DFT results

According to HSE, the TbRh2Ge2 (100) surface in I4/mmm, No. 139 (slab thickness = 8.2 Å) has an electronic DOS in a window of about ±0.2 eV centered on the Fermi energy of 0.378 states/eV per atom, a spin polarization P close to the Fermi level of 8.00 % and a highest spin magnetic moment among all atomic sites of 6.126 μB.
At the r²SCAN level, the (110) surface of Ba3Zn2Ge4 in C2/m (8.2 Å film) shows an average distance from each atom to its closest neighbor of 2.714 Å, a film thickness measured between the outermost atomic centers of 6.891 Å and a shortest interatomic distance of 2.377 Å.
At the HSE level, the Nb5S2 (110) surface in I4/mmm, No. 139 (slab thickness = 4.7 Å) (remark: doubtful: it includes the strain energy of another functional's geometry) shows a surface energy of 1.58 J m⁻².
According to GGA-PBEsol, the (100) surface of SrCuPtGe2 in I-4m2 (6.4 Å film) has a surface energy of 1.02 J m⁻².